DFT results

We ran rev-vdW-DF2 on MoO2I2(ads) → MoOI2(ads) + O(ads) on Mo(110) at an Al precoverage of 14.3 nm⁻² (in-plane cell area 1.12 nm²) (remark: this method missed its lab check on clean surfaces' barriers) and found that its TS energy vs. gas-phase reactant is -3.60 eV and its ΔΔE_TS (covered − clean, each vs. gas phase) is 2.26 eV.
When CH3CH2I(ads) → C2H5(ads) + I(ads) on Ru(0001) at a Cl precoverage of 5.9 nm⁻² (in-plane cell area 1.02 nm²) is calculated with rev-vdW-DF2 (remark: this method missed its lab check on clean surfaces' barriers; any barrier to entering the layer is left out), the TS energy vs. gas-phase reactant is -0.15 eV.
We ran optB88-vdW//rev-vdW-DF2 on the reaction IrCp(CO)2* → IrCp(CO)* + CO* on Ir(211) precovered with 7.7 CO per nm² (in-plane cell area 1.82 nm²) (remark: the same calculation in rev-vdW-DF2 missed its lab check on clean surfaces' barriers) and found that its TS energy vs. gas-phase reactant is -2.75 eV and its ΔΔE_TS (covered − clean, each vs. gas phase) is 1.92 eV.
When the reaction Rh(EtCp)(chd)* → Rh(EtCp)* + chd* on Rh(211) precovered with 1.1 (EtCp) per nm² (1.78 nm² cell, chd: 1,3-cyclohexadiene) is calculated with RPBE//rev-vdW-DF2 (remark: DFT didn't follow the whole path), the TS energy vs. gas-phase reactant is 0.19 eV and the ΔΔE_TS (covered − clean, each vs. gas phase) is 0.60 eV.
When the reaction Ru(chd)(CO)3* → Ru(cyclo[CH2CHCHCHCHCH])(CO)3* + H* on Al-terminated RuAl(100) precovered with 16.1 H per nm² (1.61 nm² cell, chd: 1,3-cyclohexadiene) is calculated with optB88-vdW//rev-vdW-DF2 (remark: the same calculation in rev-vdW-DF2 missed its lab check on clean surfaces' barriers; any barrier to entering the layer is left out), the TS energy vs. gas-phase reactant is -1.01 eV.